Calculated properties

SiTi, film with its surfaces parallel to the (100) planes, thickness ~11 Å, Hf replacing the outermost Ti atoms
functional: DFT (PBEsol)
computed E_g: 0.00 eV

MoSe2, vanadium on the Mo site in a sheet, x_V = 14.3%
functional: DFT (PBEsol)
thickness between the outermost atoms: 3.361 Å
⟨d_NN⟩ (dopant site, 6-fold coordination): 2.464 Å
relative change in area per atom: -0.167 %

CaLaCd2, (110) film, about 11 Å thick, with Y for the outermost Ca
functional: DFT (PBE)
density of states within about 0.2 eV of the Fermi energy: 0.998 states/eV per atom

(110) chalcopyrite AlCuTe2 surface, 6.4 Å thick film
functional: PBE+D4
computed direct band gap: 0.293 eV
measured: bulk AlCuTe2 (I-42d): band gap 2.06 eV (approximate)